orthorhombic GeC2O6 (C222) was studied in DFT-PBE (remark: without LO-TO splitting), where its highest-frequency Γ mode without LO–TO splitting equals 1153 cm^-1. Within DFT-PBEsol, CoAg2Cu (P2/m) (-0.8% biaxial strain in the (010) plane) is found to have a density of electronic states g(E) within roughly 0.2 eV on either side of the Fermi level of 0.927 states/eV per atom, an average Fermi velocity of 2.910 10⁵ m/s, a spin polarisation of the electronic states near the Fermi level of -68.98 %, a largest on-site spin moment of 1.664 μ_B and an E_strain of 1.674 meV atom⁻¹. Within DFT-PBE, orthorhombic Y3NiGe2 (Pnma) is found to have a volume per atom of 22 Å³ per atom. Within GFN1-xTB (tight binding), trigonal Ge5C7 (P3m1) is found to have a c44 of 12.90 GPa and a Hill-averaged Poisson ratio of 0.289. Within DFT-PBE, HgZnTe2 (P-4m2) (-1.5% uniaxial strain along [001]) (remark: doubtful: the gap is so narrow that the bands may be crossed or inverted) is found to have a computed smallest valence-to-conduction band gap at the same k-point of 0.078 eV. Within rSCAN, a sheet of tungsten diselenide (ε_biax = +2% in plane) is found to have an E_strain of 11.40 meV atom⁻¹ and an avg. in-plane σ2D (tension > 0) of 2.893 N/m. Within r2SCAN+rVV10, WMoS2Se2 (P3m1) (remark: without LO-TO splitting) is found to have a highest-frequency Γ mode without LO–TO splitting of 443 cm^-1. In the lab, ZrO2 (monoclinic, P21/c) shows a highest zone-centre phonon of 757 cm⁻¹ (highest Raman-active mode, Raman spectroscopy). Within rigid-ion Morse (force field), cubic zirconium oxide (remark: without LO-TO splitting) is found to have a highest-frequency Γ mode without LO–TO splitting of 714 cm^-1. Ti2PdAu (Pmm2) (+0.75% uniaxial strain along [001]) was studied in DFT-PBEsol, where its density of electronic states g(E) within roughly 0.2 eV on either side of the Fermi level equals 1.126 states/eV per atom, its average Fermi velocity equals 2.645 10⁵ m/s, its E_strain equals 0.579 meV atom⁻¹ and its uniaxial stress (+ tensile, − compressive) equals 1.538 GPa. Within PET-OMat-S (machine-learned potential), orthorhombic Hg2Sn2S3Te (Pmmm) (remark: without LO-TO splitting) is found to have a highest-frequency Γ mode without LO–TO splitting of 202 cm^-1. Within DFT-PBE, CsLaNb2O7 (P4/mmm) (-2% uniaxial strain along [100]) is found to have a directional harmonic mean hole mass ⟨1/mh*⟩⁻¹ of 1.493 m₀, an E_strain of 4.249 meV atom⁻¹ and a uniaxial stress (+ tensile, − compressive) of -4.024 GPa. bcc tin (Im-3m) was studied in TPSS, where its density of electronic states g(E) within roughly 0.2 eV on either side of the Fermi level equals 0.582 states/eV per atom, its average Fermi velocity equals 14.82 10⁵ m/s and its energy relative to the P63/mmc phase equals -67.90 meV atom⁻¹.